{"compound": "SnZnS2", "space_group": "Pnma, orthorhombic", "system": "gap: HSE06, wavelength: 589, thickness: 500", "method": "r²SCAN with independent particles and HSE06's gap", "polarization anisotropy of the absorption onset [eV]": 0.17, "abs. coeff. (589 nm) [per μm]": 0.00, "photovoltaic efficiency limit for an absorber thickness of 500 nm [%]": 5.6, "independent-particle electronic dielectric constant": 7.60}
{"compound": "Rh7Ti", "space_group": "Fm-3m, cubic", "method": "r2SCAN", "formation enthalpy [eV per atom]": -0.35}
{"compound": "Mg7Ge4", "space_group": "P-43m, cubic", "method": "r2SCAN", "spin polarization P of the electric current (P < 0 for minority spin) [%]": 0.0, "minimum plasma frequency over all directions [eV]": 3.46, "maximum plasma frequency over all directions [eV]": 3.46, "ρλ product [10⁻¹⁶ Ω m²]": 19.5, "resistivity times electron mean free path along the axis where the product is smallest [10⁻¹⁶ Ω m²]": 19.5, "product of bulk resistivity and mean free path along the least favourable axis [10⁻¹⁶ Ω m²]": 19.5}
{"compound": "Pd2BaP4", "space_group": "I4/mmm, tetragonal", "method": "isotropic Eliashberg theory in PBEsol", "superconducting critical temperature T_c from the isotropic Eliashberg equations [K]": 0.0}